Formula & Symmetry & Theory & Result \\
\hline
FeMoO3 & R-3 & r2SCAN+U & average volume per atom 11 Å^3/atom \\
RaThAuHgPb2 & P3m1 & linear response in r2SCAN & electron-phonon coupling constant λ (r2SCAN) 0.33 \\
AgNi4O5 & C2/m & r2SCAN & μ_0M_s 0.00 T; Fermi-level spin polarization magnitude 0.00 %; energy change from FM to the most stable non-FM ordering -72 meV per magnetic atom \\
V4CP3 & P63/mmc & linear response in PBEsol & total EPC strength 0.24 \\
In2SeS2 (100) surface & I41md & r2SCAN+rVV10 & surface energy σ 0.6 J m-2 \\
ordered Zr0.25Ti0.75Ta4N6 & P312 & Meep, on r2SCAN & wire-grid polarisation extinction ratio for 248 nm light 60.5 dB; pass-axis transmittance of the wire grid at 248 nm 41 % \\
La2Si2O7 (lanthanum disilicate) & Pnma & HSE06 & calculated minimum direct band gap 6.79 eV; calculated electronic band gap Eg with SOC included 6.79 eV \\
TaVO5 & Cc & r2SCAN+U+rVV10 & D_calc 6.71 g cm⁻³; energy above the lowest-energy combination of other phases 34 meV/atom \\